Simulation summary

Compound; Symmetry; Functional; E_f [eV atom⁻¹]
tetragonal Ba2 O6 Sb1 Tl1; #87; rVV10; -2.09
cubic ordered Mo0.25W0.75O2; #221; r2SCAN meta-GGA; -1.86
BaGa4Ge3; P4/mmm; PET-OMat-S (machine-learned potential); -0.19
orthorhombic Al3 Pt1 Ti1 W1; #38; r2SCAN meta-GGA; -0.52